crystal & space group & system & functional & remark & result \\
\hline
ordered Mg$_{0.5}$Zn$_{0.5}$Br$_2$ & I4$_1$cd & (100) surface plane & r2SCAN & - & E$_{surf}$ 0.18 J m⁻² \\
HgAsO$_2$ & P2$_1$/c & - & r2SCAN+rVV10 with the gap of HSE06, with independent particles & - & optical constant k of the film at 193 nm 1.58; Re(ñ) of the film at 193 nm 1.98 \\
Rh2GeSiTe2 & P21 & - & HSEsol & - & heat of formation -0.73 eV atom⁻¹ \\
In$_2$MoO$_6$ & Pbcn & - & r2SCAN with the gap of HSE06, with independent particles & - & optical constant k of the film at 248 nm 1.76; Re(ñ) of the film at 248 nm 2.35 \\
gold monosulfide & I4$_1$/a & - & r2SCAN+rVV10 & - & ρ$_{calc}$ 9.53 g/cm3; decomposition energy ΔE$_d$ (compound minus competing phases) 48 meV/atom; atomization energy per atom 3.49 eV atom⁻¹ \\
RbCa$_2$Y$_3$In$_2$Te$_8$ & C2/m & - & HSE06 & - & calculated minimum direct energy gap 1.45 eV \\
Re$_2$SiO$_6$ & P$\bar{3}$1m & - & PBEsol & - & compression modulus 323 GPa \\
MgMoTeO6 & P21212 & - & r2SCAN+rVV10 & - & compression modulus 68 GPa \\
Sn$_2$SbTe$_2$ & R3m & - & r2SCAN+rVV10 & - & shear modulus μ 24 GPa; modulus of elasticity in tension 59 GPa \\
Al$_2$TeO$_6$ & P$\bar{3}$1m & (11$\bar{2}$2) surface plane & r2SCAN & - & E$_{surf}$ 1.83 J m⁻² \\
NaDyF$_4$ & P3 & - & r2SCAN & 4f moments left out & total magnetic moment per atom 0.00 μB per atom \\
Hf$_2$BTe & P6$_3$/mmc & - & a learned potential, harmonic, on a structure that the potential relaxed and DFT didn't & - & frequency of the softest zone-centre optic mode with a machine-learning interatomic potential (negative when imaginary) 69 cm⁻¹; highest zone-centre mode wavenumber from an ML force field neglecting LO/TO splitting 540 cm⁻¹; lowest phonon frequency at cell-doubling wavevectors from a machine-learning potential (negative if imaginary) 41 cm⁻¹; largest imaginary phonon frequency from a machine-learning potential (given as negative, 0 if none) 0 cm⁻¹; highest phonon frequency from a machine-learned interatomic potential 590 cm⁻¹; first moment of the normalised phonon DOS from a machine-learned potential 234 cm⁻¹ \\
CaAl$_2$TiN$_4$ & Pc & - & HSE06 & - & calculated E$_g$ 3.33 eV \\
BiSc$_5$Se$_4$ & Immm & - & r2SCAN & - & total magnetic moment per atom 0.00 μB per atom \\
Ti$_2$Re & I4/mmm & - & r2SCAN & - & shear modulus μ 71 GPa; modulus of elasticity in tension 187 GPa \\
Zn$_2$AlTaN$_4$ & I$\bar{4}$ & temperature: 500, grain: 100 & r2SCAN & - & r2SCAN Boltzmann-transport lattice thermal conductivity κ$_l$ along the best-conducting direction at 500 K 24.99 W m-1 K-1; isotope-pure κ$_{ph}$ at T = 500 K, averaged over directions (BTE, r2SCAN) 24.89 W m-1 K-1; fractional four-phonon contribution to the inverse lifetime of heat-carrying phonons at 500 K from Boltzmann transport theory at the r2SCAN level 9.0 %; phonon MFP at 50% of cumulative κ$_L$ at 500 K from the Boltzmann transport equation with r2SCAN 130.2 nm; lattice thermal conductivity along the a axis at 500 K from the Boltzmann transport equation with r2SCAN 24.21 W m-1 K-1; phonon thermal conductivity along b at 500 K from r²SCAN Boltzmann transport calculations 24.21 W m-1 K-1 \\